Computed values

amorphous In-Zn mixed oxide with a molar In-to-Zn ratio of 1:1, O atom (neighbours Zn at 1.92 Å (which has 4 O), In at 2.20 Å (6 O), In at 2.24 Å (6 O), In at 2.24 Å (6 O); 2.43 Å from the defect) at interstitial H (charge 0; as H on metal; nearest metals Zn at 1.8 Å, Zn at 1.8 Å, In at 3.6 Å, In at 3.6 Å and Zn at 3.6 Å) by DFT-r2SCAN (remark: a learned potential made the glass; this form is never the stable one in HSE06) => isotropic ¹⁷O hyperfine coupling -42.5 MHz, principal ¹⁷O hyperfine value (smallest in size) -25.0 MHz, principal ¹⁷O hyperfine value (middle in size) -25.2 MHz, principal ¹⁷O hyperfine value (largest in size) -77.4 MHz
Si3N4 on polar-face GaN, Ga atom (bonded to 1 H at 1.60 Å and 3 N at 1.95 to 1.96 Å; 2.3 Å from the defect's centre; 0.7 Å into the GaN from the interface at the Ga face (0001) of GaN) at an N vacancy (charge -1; 1.5 Å into the amorphous Si3N4 from the interface at the Ga face (0001) of GaN) in a stack by HSE06 ΔSCF (remark: atoms' shifts narrowly missed their lab check; one small model of the interface; a bond of the stack has broken) => core-level Ga 2p binding-energy shift (relative to the same atom without the defect) -0.99 eV
bulk crystalline InF3 (space group R-3c), etch reaction InF3(s) + H2(g) → InHF2(g) + HF(g) by HSE06-D3(BJ)//r²SCAN+rVV10 (remark: only r2SCAN+rVV10 has a lab check's verdict) => overall reaction energy per atom removed 3.24 eV
elementary step Ir(CO)4* + * → Ir(CO)3* + CO* on Ir(111) by harmonic transition-state theory on optB88-vdW//rev-vdW-DF2 (remark: the same calculation in rev-vdW-DF2 missed its lab check on barriers; a ligand is bound by another atom than usual) => log10 of the forward rate constant in s⁻¹ (200 °C) 12.4, log10 of the forward rate constant in s⁻¹ (300 °C) 12.6, log10 of the forward rate constant in s⁻¹ (400 °C) 12.7
pristine Cu(111), O atom (in O2; bonded to O, and to 2 Cu of the surface) of reacted O3 (split into O2 (on Cu) and O (on Cu)), areal coverage of 1.14 per square nanometer by PBEsol ΔSCF on r²SCAN+rVV10 geometries (remark: not checked against measurements; other products may be lower) => core-level O 1s binding-energy shift (relative to O bonded to 2 O in gaseous O3, after adding the adsorbate-free surface's work function) -11.62 eV
a-In-Ga-Zn-O (In:Ga:Zn = 10:1:1) containing an O_i defect, site geometry at q = 0: peroxide, O(1)–In 2.29, 2.37 Å, O(2)–Zn 2.07 Å, O(2)–In 2.18, 2.30 Å by DFT-HSE06 (remark: a learned potential made the glass; not checked against measurements, and a related check on crystals missed; a single hole may be bound too weakly; one site in one model) => effective correlation energy U -0.01 eV
amorphous phase of InGaZnO4 (3 K/ps quench), In atom (bonded to 5 O at 2.05 to 2.35 Å), melt-quench model no. 5, without defects by HSE06 on r²SCAN geometries (remark: such values missed their lab check, which had only other elements; a learned potential made the glass) => quadrupole coupling C_Q of ¹¹⁵In -315 MHz
aqueous-phase [In(C3H2O4)(OH)(H2O)3], octahedral, singlet, ligand bound by 2 carboxyl O; ligand, in any protonation state: malonate by B3LYP-D4/C-PCM with no outer waters => shortest bond length from In to the ligand's carboxyl O 2.142 Å, longest bond length from In to the ligand's carboxyl O 2.156 Å, bond length from In to hydroxide 2.053 Å, shortest bond length from In to water 2.289 Å, longest bond length from In to water 2.294 Å
diamond cubic Si (space group No. 227), point defect Tc_i, charge -1, spin 1, about Td symmetry, nucleus: Si with 4 Si at 2.31 to 2.36 Å, 4.77 Å from the atom with the most spin, mean of 4 alike by DFT-HSE06 (remark: sensitive to the k-mesh) => net spin on the atom (in its Voronoi cell) 0.009 electrons, net s spin on the atom (in its PAW sphere) -0.002 electrons, net p spin on the atom (in its PAW sphere) -0.005 electrons, net d spin on the atom (in its PAW sphere) 0.004 electrons
BaIrIn2 (space group No. 63), r2SCAN-optimized geometry with lattice parameters a < c < b by LAK + Boltzmann transport with a constant mean free path (remark: the same calculation in r2SCAN missed its lab check; so anisotropic that a polycrystal's value can lie far from the mean) => apparent carrier density from the size of the mean Hall coefficient at 295 K 2.66 ×10²² cm⁻³, Hall mobility at 295 K per nm of mean free path 1.09 cm²/(V s)
Hf,C-codoped wurtzite AlN with 8.33% of the cation sites occupied by Hf and 8.33% of the anion sites by C, 0 GPa, Al44Hf4C4N44 quasirandom supercell, single configuration by r²SCAN+rVV10 => effective coordination number of Al 4.0, mean bond length of Al 1.904 Å, effective coordination number of Hf 4.3, mean bond length of Hf 2.096 Å, effective coordination number of N 3.9, mean bond length of N 1.908 Å
polar orthorhombic (Pca21) ZrO2 with B on 6.25% of the cation sites and compensating vacancies on 1.56% of the O sites, stress-free, one Zr30B2O63 SQS, monodomain, 1 = long axis, 3 = polarization direction with fluorite as the nonpolar reference by DFT-r2SCAN (remark: not checked against measurements) => piezoelectric constant d33 0.4 pm/V, piezoelectric constant d31 -2.7 pm/V, piezoelectric constant d32 -3.1 pm/V, piezoelectric constant d15 -2.8 pm/V, piezoelectric constant d24 9.2 pm/V, piezoelectric constant d33,f of a clamped film (along c) -1.57 pm/V
4H-SiC (space group No. 186), point defect Cu_Si, h configuration on the Si sublattice, M(q = +1) = 2 μ_B, M(q = 0) = 3 μ_B by DFT-r2SCAN (remark: the spin is unsure; one charge would lose its carrier to a band; this method missed its lab check) => transition level above valence band (+1/0) -0.02 eV, transition level below conduction band (+1/0) 2.62 eV
clean monoclinic ZrO2(-111) slab, surface Zr atom (bonded to 6 O, and to N of the adsorbate; 0.8 Å below the adsorbate-free surface's top heavy atom; one of 2 alike) beside intact adsorbed Hf(NEtMe)4, areal coverage of 0.75 per square nanometer by r²SCAN ΔSCF on r²SCAN+rVV10 geometries (remark: its lab check passed, but had no case like this; its calibration, in a metal, may not carry over; less sure for a transition metal in a compound) => core-level Zr 3d5/2 binding energy (from the vacuum level of the adsorbate-free surface, calibrated to one measured line) 186.43 eV
amorphous Si2N2O substrate exposing 1.7 NH2, 3.4 OH and 3.4 NH sites per square nanometer, reaction N-H* + SiH4 → N-SiH3* + H2, supercell area of 1.18 nm² by optB88-vdW//r²SCAN+rVV10 (remark: r2SCAN+rVV10 missed its lab check on barriers; its edge-sharing tetrahedra may be unusually reactive; one patch of a glass that a learned potential made; the slab has a lower form) => activation barrier (from the adsorbed state) 1.52 eV, transition-state energy (relative to the separated reactants) 1.17 eV
wurtzite AlN (space group No. 186), point defect Li_i, net charge +1 e by DFT-PBEsol => on-site force constant of Li (softest direction) 7.1 eV/Å², on-site force constant of Li (intermediate direction) 10.4 eV/Å², on-site force constant of Li (stiffest direction) 10.4 eV/Å²
gaseous ZrF4(AsH3), name: (arsine)tetrafluorozirconium by ωB97M-V//ωB97X-D3(BJ) => Zr 4d share of the extra electron's orbital in the relaxed anion 42 %, H 1s share of the extra electron's orbital in the relaxed anion 18 %, As 4p share of the extra electron's orbital in the relaxed anion 11 %, Zr 5s share of the extra electron's orbital in the relaxed anion 8 %, F 2p share of the extra electron's orbital in the relaxed anion 6 %, share of the extra electron's orbital in the relaxed anion that lies outside the free atoms' occupied shells 12 %
flat, uncovered (100) face of NiAl in the CsCl structure, ending in a layer of Al atoms, single primitive cell in the surface plane, no lateral supercell by r²SCAN + Boltzmann transport (remark: this method missed its lab check on pure metals) => diffuseness 1 - p of electron scattering (share of drift momentum lost, 0 if specular) 0.025, added resistivity times thickness per surface of a thick film 0.29 μΩ cm nm, diffuseness 1 - p of electron scattering (share of drift momentum lost, 0 if specular) (before relaxation) 0.021, added resistivity times thickness per surface of a thick film (if it were fully diffuse) 11.37 μΩ cm nm
SiH3Br* dissociation to SiH2Br* + H* over the hexagonal MoSi2(10-11) surface with Si termination by rev-vdW-DF2 (remark: this method missed its lab check; the saddle is mainly another motion than the bond's breaking; further bonds break past the saddle) => activation barrier from the adsorbed reactant 0.21 eV, energy of the transition state relative to the gas-phase reactant -0.19 eV
the gas-phase dissociative ionization e⁻ + MgCl(OSiMe3) → MgCl + OSiMe3⁺ (rearranged) + 2 e⁻ by r²SCAN-D4//ωB97X-D3(BJ) (remark: not checked against measurements) => thermochemical threshold energy at 0 K 10.82 eV
gas-phase dissociation InH3(CO)⁺ (in loosely held pieces) → InH2(CO) + H⁺ by ωB97M-V//ωB97X-D3(BJ) (remark: not checked against measurements) => dissociation energy at 0 K 7.21 eV
the gas-phase ion-pair formation e⁻ + Sn(O2CH) → Sn⁺ + O2CH⁻ + e⁻ by r²SCAN-D4//ωB97X-D3(BJ) (remark: not checked against measurements) => thermochemical threshold energy at 0 K 7.99 eV
regular Si-Si bond with added 2 H near the interface of Si4O5N2 on Si(001), d_int = 1.0 Å (in Si, from interface #1) by DFT-HSE06 (remark: one site in one model; not checked against measurements) => passivation reaction energy (negative if exothermic) exchanging atoms with H2 molecules (Fermi level at mid-gap of Si) -0.03 eV
PtAl2 (space group Fm-3m), 0.2 at.% excess Al by RPBE + dilute-defect thermodynamics (remark: the same calculation in r2SCAN missed its lab check on diffusion in compounds; a lower path may exist) => effective activation energy at 300 °C of diffusion by the Pt vacancy, formation plus migration 3.41 eV, effective activation energy at 300 °C of diffusion by the Al antisite-vacancy pair, formation plus migration 2.89 eV, effective activation energy at 300 °C of diffusion by the Pt antisite-vacancy pair, formation plus migration 6.59 eV
two-atom system of uncharged Fe and In in free space, lowest-lying state found, central collision (b = 0), energy in the centre-of-mass frame by scalar-relativistic MP2 (remark: not checked against measurements) => distance of closest approach (at 1 eV) 2.080 Å, distance of closest approach (at 3 eV) 1.893 Å, distance of closest approach (at 100 eV) 1.099 Å, distance of closest approach (at 300 eV) 0.844 Å
bare TiN(100) slab, reaction Ru(tmm)(CO)3 → Ru(tmm)(CO)2* + CO* (Ru(tmm)(CO)3 = tricarbonyl(trimethylenemethane)ruthenium) at a full inhibitor layer of pivalic acid (bound by tBuCOOH → C5H9O2* + ½ H2; 3.9 per nm²), less one molecule per cell,, A = 1.78 nm², P = 10 Pa by transition-state theory on optB88-vdW//r²SCAN+rVV10 (remark: not checked against measurements; from a constrained structure, not a true saddle; the product can fall back, so it assumes a further step that takes 1 s; with estimated vibrations) => log10 of the net rate per site in s⁻¹, ignoring competing reactions (150 °C) -33.9, log10 of the net rate per site in s⁻¹, ignoring competing reactions (250 °C) -30.1, log10 of the net rate per site in s⁻¹, ignoring competing reactions (350 °C) -27.4
gaseous GaCl, name: gallium monochloride by binary-encounter-Bethe (BEB) theory on Hartree-Fock orbitals with an ωB97M-V threshold (remark: not checked against measurements) => total electron-impact ionization cross section at 10 eV 0.00143 Å², total electron-impact ionization cross section at 12 eV 0.337 Å², total electron-impact ionization cross section at 15 eV 1.41 Å², total electron-impact ionization cross section at 20 eV 3.10 Å², total electron-impact ionization cross section at 30 eV 4.99 Å², total electron-impact ionization cross section at 50 eV 6.34 Å²
protolytic cleavage of a ligand from Al(CH3)3 by (CH3)3CNH2 yielding Al((CH3)3CNH)(CH3)2 and CH4 in the gas phase by ωB97M-V//ωB97X-D3(BJ) => Eckart tunneling factor at the highest transition state (100 °C) 3.5, Eckart tunneling factor at the highest transition state (200 °C) 2.2, Eckart tunneling factor at the highest transition state (300 °C) 1.8, Eckart tunneling factor at the highest transition state (400 °C) 1.5
amorphous In2O3 (a-In2O3), In atom (bonded to 5 O at 2.02 to 2.16 Å), melt-quench model no. 3, without defects by HSE06 on r²SCAN geometries (remark: such values missed their lab check, which had only other elements; a learned potential made the glass) => quadrupole coupling C_Q of ¹¹⁵In -94 MHz
aqueous [CoCl(H2O)5]²⁺, octahedral, singlet by B3LYP-D4/C-PCM with 12 explicit outer waters => mean bond length from Co to Cl 2.262 Å, mean bond length from Co to water 1.925 Å, number of hydrogen bonds donated to the outer waters 9, number of hydrogen bonds accepted from the outer waters 1
the gas-phase dissociative electron attachment e⁻ + Ir(CO)(PF3) → Ir(CO) + PF3⁻ by B2GP-PLYP-D3(BJ)//ωB97X-D3(BJ) (remark: not checked against measurements) => thermochemical threshold energy at 0 K 2.27 eV
random diamond-cubic Si0.833Sn0.167 alloy by DFT-r2SCAN => lattice constant a 5.623 Å, mean Si-Si bond length 2.379 Å, mean Si-Sn bond length 2.564 Å, mean Sn-Sn bond length 2.733 Å